With HSE06, we obtain for Al6AsBP6 (#160) a mass density of 2.621 g/cc, a mean nearest-neighbour distance of 2.292 angstrom, a unit-cell parameter a of 3.804 angstrom, a unit cell dimension c of 65.74 angstrom and an average nearest-neighbor distance at the 4-coordinate B site of 2.201 angstrom.
Calculations on CdHf (#129) with PBEsol yield an electronic DOS in a window of about ±0.2 eV centered on the Fermi energy of 0.658 states/eV per atom, a Hill shear modulus of 36.61 GPa, an E_VRH of 97.35 GPa, an elastic constant C11 of 167.9 GPa, an elastic constant C12 of 38.12 GPa and an elastic constant C13 of 85.34 GPa.
With PBEsol, we obtain for LiBeSb (P4/nmm) an enthalpy of formation of -0.01 eV per atom.
Calculations on RhSn2 (#140) ((110) in-plane biaxial strain of +3%) with HSE12s (remark: without LO-TO splitting) yield an ω_max(Γ) of 209 cm^-1.
Calculations on GaB3N2Sb2 (Imm2) with HSE06+D3(BJ) yield a theoretical electronic band gap of 0.00 eV.
Calculations on GaSbSnTe4 (#160) with optPBE-vdW yield an enthalpy of formation of -0.18 eV per atom.
With r2SCAN, we obtain for Zn2SnS4 (I-4) a volume of 22.4 Å³/atom.
With r2SCAN+D3(BJ), we obtain for Ag2CS3 (#11) (remark: doubtful: the gap is so narrow that the bands may be crossed or inverted) a theoretical electronic band gap of 0.11 eV.
With LDA, we obtain for BaSeI (Immm) an electron band mass of 0.86 mₑ.
Calculations on AgCu2Pt (#99) with MACE-MPA-0 (machine-learned potential) (remark: without LO-TO splitting) yield an ω_max(Γ) of 211 cm^-1.
Calculations on LiGaSe2 (I-42d) with MACE-MPA-0+D3(BJ) (machine-learned potential) yield an enthalpy of formation of -0.94 eV per atom.
Calculations on AuF6Sb (#148) with HISS yield a volume of 19.6 Å³/atom.